{"compound": "Pt6AuBi", "space_group": "Fm-3m, No. 225", "method": "DFT-PBEsol", "DOS within ~0.2 eV of E_F [states/eV per atom]": 0.855, "isotropic shear modulus μ (Hill approximation) [GPa]": 41.91, "Young's modulus E in the Hill approximation [GPa]": 118.3, "elastic modulus C11 [GPa]": 258.6, "elastic modulus C12 [GPa]": 207.2, "elastic modulus C44 [GPa]": 58.21}
{"compound": "ScAuAg", "space_group": "I4mm", "system": "+2% uniaxial strain along [110], other dimensions held", "method": "DFT (LDA)", "DOS within ~0.2 eV of E_F [states/eV per atom]": 0.371, "average Fermi velocity [10⁵ m/s]": 5.430, "energy difference ΔE with respect to the unstrained lattice [meV/atom]": 4.967, "uniaxial stress (tension positive) [GPa]": 4.589}
{"compound": "Sr3CaAu", "space_group": "Pm-3m, No. 221", "method": "DFT-HSE06", "DOS within ~0.2 eV of E_F [states/eV per atom]": 0.726}
{"compound": "FeGa", "space_group": "Cmcm", "method": "DFT (LDA)", "remark": "not the ground state", "DOS within ~0.2 eV of E_F [states/eV per atom]": 0.989, "average Fermi velocity [10⁵ m/s]": 2.479, "near-E_F spin polarization [%]": -56.99, "largest on-site spin moment [Bohr magnetons]": 1.861}
{"compound": "Au (gold)", "space_group": "R-3m, No. 166", "method": "optPBE-vdW", "DOS within ~0.2 eV of E_F [states/eV per atom]": 0.309}
{"compound": "BaMoSbO6", "space_group": "P312", "method": "DFT-PBEsol", "DOS within ~0.2 eV of E_F [states/eV per atom]": 0.280, "isotropic shear modulus μ (Hill approximation) [GPa]": 33.13, "Young's modulus E in the Hill approximation [GPa]": 87.90, "elastic modulus C11 [GPa]": 193.6, "elastic modulus C12 [GPa]": 108.9, "elastic modulus C13 [GPa]": 43.47}
{"compound": "Ti3Se2S4", "space_group": "C2/m", "method": "BEEF-vdW", "DOS within ~0.2 eV of E_F [states/eV per atom]": 0.177}
{"compound": "MoO2I2", "space_group": "C2/c", "system": "at 4 GPa", "method": "OFR2", "DOS within ~0.2 eV of E_F [states/eV per atom]": 0.136}